Compound & Space group & Case & Functional & E$_{surf}$ [J/m2] \\
\hline
rhombohedral ordered GaP$_{0.5}$Sb$_{0.5}$(11$\bar{2}$0) surface & R3m & film 8.3 angstroms in thickness & PET-OMAD-S (machine-learned potential) & 0.5 \\